Computed values

LDA run on Si3Te4 (space group R-3m, rhombohedral), constrained to the Ge3Te4 lattice (remark: doubtful) finished: density of states within about 0.2 eV of the Fermi energy = 0.481 states/eV per atom